Simulation summary

With r2SCAN, we obtain for Ga4In2P3As3 (space group Cm) a hole mass (harmonic mean over directions) of 0.179 m_e and an energy of mixing from In2PAs and Ga2PAs in the P3m1 structure of 6.975 meV/atom.
Calculations on a sheet of alpha-HgI2 (space group P42/nmc) (1 layer) with r2SCAN+D3(BJ) (remark: doubtful) yield a hole mass (harmonic mean over directions) of 0.814 m_e.
With WC, we obtain for KMg3ZnAsO3 (space group Amm2) (remark: doubtful) a hole mass (harmonic mean over directions) of 0.753 m_e.
Calculations on BiSb3S3Te3 (space group Cm) with PBE+D3(BJ) yield a hole mass (harmonic mean over directions) of 0.419 m_e.
Calculations on AsP2N5 (space group Cm) with optB88-vdW yield a hole mass (harmonic mean over directions) of 1.171 m_e.
Calculations on SbI3Cl3F5 (space group P1) with PBE+D3(BJ) (remark: doubtful) yield a hole mass (harmonic mean over directions) of 4.703 m_e.
With r2SCAN, we obtain for YF3 (yttrium trifluoride) (space group Pm-3m) (remark: doubtful) a hole mass (harmonic mean over directions) of 4.485 m_e.
With PBE, we obtain for BiAsFeAlO6 (space group R3) (remark: doubtful) a hole mass (harmonic mean over directions) of 1.656 m_e.
With LDA, we obtain for rocksalt lithium chloride (space group Fm-3m) a hole mass (harmonic mean over directions) of 1.191 m_e, a shear modulus (Hill average) of 27.35 GPa, a Young's modulus (Hill average) of 67.12 GPa, an elastic constant C11 of 76.79 GPa, an elastic constant C12 of 23.09 GPa and an elastic constant C44 of 27.68 GPa. Experimentally, LiCl (Fm-3m) has a shear modulus of 20.04 GPa (rock salt, 300 K, Hill average of single-crystal constants, ultrasonic pulse), a Young's modulus of 47.97 GPa (NaCl structure, polycrystal, 298 K, Voigt-Reuss-Hill average of single-crystal constants, from single-crystal elastic constants), a C11 of 49.27 GPa (B1, single crystal, 298 K, adiabatic), a C12 of 22.8 GPa (rock-salt, single crystal, 298 K) and a C44 of 24.6 GPa (NaCl structure, single crystal, 298 K, adiabatic, ultrasonic).
Calculations on Sb2SeSI2 (space group Pmc2_1) with LDA (remark: doubtful) yield a hole mass (harmonic mean over directions) of 0.727 m_e.
With PBE, we obtain for Rh2O3(II)-type indium(III) oxide (remark: doubtful) a hole mass (harmonic mean over directions) of 2.232 m_e.
Calculations on Ga3Al3As4Sb2 (space group Cm) with r2SCAN yield a hole mass (harmonic mean over directions) of 0.175 m_e and an energy of mixing from Al3As2Sb and Ga3As2Sb in the Imm2 structure of 3.713 meV/atom.
With PBEsol, we obtain for ordered Sn0.5Si0.25Ge0.25O2 (space group P1) (remark: doubtful) a hole mass (harmonic mean over directions) of 5.176 m_e.
With LDA, we obtain for HfZrW2O10 (space group P1) (remark: doubtful) a hole mass (harmonic mean over directions) of 2.607 m_e.
Calculations on ordered In0.25Al0.375Ga0.375As (space group C2) with SCAN yield a hole mass (harmonic mean over directions) of 0.145 m_e.
Calculations on ordered LaAl0.5Ga0.5O3 (space group R-3) with r2SCAN (remark: doubtful) yield a hole mass (harmonic mean over directions) of 1.633 m_e.
With rev-vdW-DF2, we obtain for BiSb3Se2Te4 (space group Pm) (remark: doubtful: the gap is so narrow that the bands may be inverted) a hole mass (harmonic mean over directions) of 0.241 m_e.
With PBEsol, we obtain for beta-lithium aluminum oxide a hole mass (harmonic mean over directions) of 2.939 m_e.
Calculations on B2Al2AsPSb2 (space group R3m) with LDA yield a hole mass (harmonic mean over directions) of 0.251 m_e.
With PW91, we obtain for Cd4Mg4Se3Te5 (space group Pm) a hole mass (harmonic mean over directions) of 0.340 m_e.
Calculations on MgSiO3 (magnesium metasilicate) (space group R3c) with PBE yield a hole mass (harmonic mean over directions) of 1.815 m_e, a shear modulus (Hill average) of 136.6 GPa, a Young's modulus (Hill average) of 337.8 GPa, an elastic constant C11 of 441.4 GPa and an elastic constant C12 of 148.3 GPa. Experiment gives MgSiO3 (orthorhombic perovskite, Pnma) a shear modulus of 184 GPa. Experiment gives MgSiO3 (phase not stated) a Young's modulus of 90 GPa (ceramic).
With GLLB-SC, we obtain for CsPbIBr2 (cesium lead iodide dibromide) (space group P4/mmm) a hole mass (harmonic mean over directions) of 0.189 m_e.
Calculations on ordered InSe0.5S0.5 (space group P3m1) with PBE+D3(BJ) yield a hole mass (harmonic mean over directions) of 0.190 m_e.
Calculations on B6AsP2Sb3 (space group P31m) with PBEsol (remark: doubtful: the gap is so narrow that the bands may be inverted) yield a hole mass (harmonic mean over directions) of 0.340 m_e.
Calculations on a sheet of Ga8Se5TeS2 with MS2 yield a hole mass (harmonic mean over directions) of 0.266 m_e.
With PBE, we obtain for BiRb2K (space group F-43m) (remark: doubtful: the gap is so narrow that the bands may be inverted) a hole mass (harmonic mean over directions) of 0.800 m_e.
With PBEsol, we obtain for SnTiCaSrO6 (space group I-4) (remark: doubtful) a hole mass (harmonic mean over directions) of 2.181 m_e.
Calculations on a sheet of ordered Sn0.5Ge0.5S0.25Se0.75 (space group Pm) (N = 2 layers) with rev-vdW-DF2 yield a hole mass (harmonic mean over directions) of 0.281 m_e.
With r2SCAN+D3(BJ), we obtain for a sheet of tetradymite Bi2Te2S (1-layer) a hole mass (harmonic mean over directions) of 0.347 m_e.
Calculations on a sheet of rhombohedral germanium monoselenide (space group R3m) (N = 2 layers) with LDA yield a hole mass (harmonic mean over directions) of 1.213 m_e.
Calculations on ordered In0.625Ga0.375Te0.25Se0.25S0.5 (space group P3m1) with r2SCAN+D3(BJ)-ATM yield a hole mass (harmonic mean over directions) of 0.337 m_e.
With PBEsol, we obtain for GaInS3 (space group R-3) a hole mass (harmonic mean over directions) of 0.617 m_e, a shear modulus (Hill average) of 28.53 GPa, a Young's modulus (Hill average) of 77.10 GPa, an elastic constant C11 of 138.7 GPa, an elastic constant C12 of 77.19 GPa and an elastic constant C13 of 53.55 GPa.